[hybrid DFT (HSE06)] Rb3AcBi2Se6 in C2/m: theoretical band gap = 2.73 eV
[r²SCAN+rVV10] KYbGeSe4 in P21: theoretical band gap = 0.00 eV
[hybrid DFT (HSE06)] CuAuTe2Se2 in P2/c: theoretical band gap = 0.25 eV
[hybrid DFT (HSE06)] Rb4BiF in Cmcm: theoretical band gap = 0.54 eV
[hybrid DFT (HSE06)] Tl3Cd2SnF9 in P-3m1: theoretical band gap = 3.18 eV
[hybrid DFT (HSE06)] EuNiAtO6 in P312: theoretical band gap = 1.88 eV
[hybrid DFT (HSE06)] BiAuTe2 in R-3m: theoretical band gap = 1.33 eV
[DFT (r2SCAN)] Sr3Sn2Ge2 in Immm: theoretical band gap = 0.00 eV
[hybrid DFT (HSE06)] BaSr2MgSi2O8 in P-3m1: theoretical band gap = 6.66 eV
[DFT (r2SCAN)] Sc3Au4Zn2 in C2/m: theoretical band gap = 0.00 eV
[hybrid DFT (HSE06)] CsKCu2I4 in I222: theoretical band gap = 3.73 eV
[hybrid DFT (HSE06)] Ag2HgCl4 in I-42m: theoretical band gap = 2.54 eV
[hybrid DFT (HSE06)] GaCrTe3 in P21/m: theoretical band gap = 0.50 eV
[DFT (r2SCAN)] Ba2CuF7 in C2/c: theoretical band gap = 1.05 eV
[hybrid DFT (HSE06)] CdZnMnTe3 in Imm2: theoretical band gap = 2.29 eV
[r²SCAN+U] NiMnAsO6 in P-31c: theoretical band gap = 0.00 eV